Calculated properties

hexagonal W₃Ta₂C₅ in P6̄m2, neutral vacant C site (Va_C) (next to 6 Ta), 40-atom simulation cell, with respect to the elemental phases | r²SCAN | defect formation energy: 1.1 eV
tetragonal Pd₃Pt in I4/mmm, neutral C at an interstitial site (Cᵢ), Pd-rich limit, 32-atom supercell | PBEsol | defect formation energy: 0.8 eV
monoclinic Ga₄Ba₃Si₂ in C2/m, neutral Si interstitial (Siᵢ), 27-atom simulation cell, with respect to the elemental phases | HSE06 (remark: doubtful: it includes the strain energy of another functional's geometry) | defect formation energy: 1.3 eV
YAu2Si2 in I4/mmm, neutral Y vacancy, 25-atom cell, from the pure elements | SOGGA (remark: doubtful: it includes the strain energy of another functional's geometry) | defect formation energy: 4.1 eV
trigonal AgPtF₆ in P3̄1c, neutral vacant Ag site (Va_Ag), 48-atom simulation cell, with respect to the elemental phases | r2SCAN+SOC | defect formation energy: 2.8 eV
trigonal W₃NbS₅Te₃ in P3m1, neutral vacant Te site (Va_Te) (site 3 of 3), 36-atom simulation cell, with respect to the elemental phases | MS1 (remark: doubtful: it includes the strain energy of another functional's geometry) | defect formation energy: 1.2 eV
triclinic Hf₈C₃N₃ in P1̄, neutral vacant Hf site (Va_Hf) (site 2 of 5), 28-atom simulation cell, with respect to the elemental phases | HSE06 (remark: doubtful: it includes the strain energy of another functional's geometry) | defect formation energy: 3.3 eV
trigonal Cr₃N in P312, neutral vacant Cr site (Va_Cr), N-rich limit, 24-atom supercell | PBEsol | defect formation energy: 1.4 eV
Zr3Ta2Ti3Si8 in Pm, neutral Ta vacancy (site 2 of 2), 32-atom cell, from the pure elements | HSE06 (remark: doubtful: it includes the strain energy of another functional's geometry) | defect formation energy: 2.3 eV
tetragonal SnZn₄Ag₃Sr₂ in P4̄m2, neutral vacant Ag site (Va_Ag) (4-fold site), 30-atom simulation cell, with respect to the elemental phases | BEEF-vdW (remark: doubtful: it includes the strain energy of another functional's geometry) | defect formation energy: 0.4 eV
monoclinic HgCd₇Se₇Te in Cm, neutral vacant Se site (Va_Se) (site 7 of 7), 32-atom simulation cell, with respect to the elemental phases | PBEsol | defect formation energy: 2.7 eV
trigonal PtSeTe in P3m1, neutral Se antisite on the Pt site (Se_Pt) (site 2 of 5), 45-atom simulation cell, with respect to the elemental phases | PET-OMat-S (machine-learned potential) (remark: doubtful: it includes the strain energy of another functional's geometry) | defect formation energy: 1.9 eV
Al6P3AsSb2 in P3m1, neutral P-on-Al antisite (site 1 of 6), 48-atom cell, from the pure elements | HSE06 | defect formation energy: 1.8 eV
rhombohedral Sc₂GeSe₄ in R3m, neutral vacant Sc site (Va_Sc) (site 1 of 2), 28-atom simulation cell, with respect to the elemental phases | SevenNet-l3i5 (machine-learned potential) (remark: doubtful: it includes the strain energy of another functional's geometry) | defect formation energy: 5.4 eV
hexagonal InAg₂Au₃ in P6̄m2, neutral vacant In site (Va_In), 24-atom simulation cell, with respect to the elemental phases | PBEsol (remark: doubtful) | defect formation energy: 0.0 eV
cubic Cr₃W in Fm3̄m, neutral O at an interstitial site (Oᵢ), W-rich limit, 32-atom supercell | r²SCAN (remark: doubtful: a missing or small moment may come from starting with too little spin, or none) | defect formation energy: -0.7 eV
monoclinic AlGa₃Pt₂Sc₂ in Cm, neutral Sc antisite on the Pt site (Sc_Pt) (next to 1 Al, 5 Ga and 3 Sc), 32-atom simulation cell, with respect to the elemental phases | r²SCAN | defect formation energy: 3.6 eV
triclinic ferrous dititanate in P1̄, neutral vacant Ti site (Va_Ti), 32-atom simulation cell, with respect to the elemental phases | PBEsol (remark: doubtful: two programs disagree under PBEsol) | defect formation energy: 6.2 eV
Al5P3Sb2 in Imm2, neutral P vacancy (site 1 of 2), 50-atom cell, from the pure elements | PBEsol (remark: doubtful: it relaxed to a cell whose proportions differ from the given one's by over 8%) | defect formation energy: 3.3 eV
tetragonal Ru₂LaSiAs in I4mm, neutral vacant Si site (Va_Si), 25-atom simulation cell, with respect to the elemental phases | r²SCAN | defect formation energy: 4.4 eV
tetragonal WNbGeSi₃ in P4mm, neutral vacant W site (Va_W), 24-atom simulation cell, with respect to the elemental phases | LDA (remark: doubtful: it includes the strain energy of another functional's geometry) | defect formation energy: 3.8 eV
tetragonal PdNa₂H₄ in I4/mmm, neutral O at an interstitial site (Oᵢ), 28-atom simulation cell, with respect to the elemental phases | r²SCAN | defect formation energy: -2.6 eV
monoclinic SnSi₂ in P2/m, neutral Si antisite on the Sn site (Si_Sn) (next to 2 Si and 2 Sn), Sn-rich limit, 24-atom supercell | LDA (remark: doubtful: it includes the strain energy of another functional's geometry) | defect formation energy: -0.2 eV
tetragonal AuHf₄S₈ in I4̄m2, neutral Au antisite on the Hf site (Au_Hf), 26-atom simulation cell, with respect to the elemental phases | r²SCAN | defect formation energy: 4.9 eV